First-principles data

borophosphosilicate glass (Si28B6P4O75, B:P:Si = 3:2:14), reaction P-O + H2S → P-SH + H-O of one molecule with one P-O bond, in the product state for a representative 1.59 Å P–O bond, attacked P coordinated by 4 O, leaving O by 1 P and 1 Si at 129° to the bond by r2SCAN+rVV10 (remark: the glass is a bond-switching model) → q_Bader(attacked P) 3.34 e, net Bader charge on the departing O -1.46 e, Bader effective charge of the S atom originating from the molecule -0.40 e, QTAIM charge of the transferred H atom 0.65 e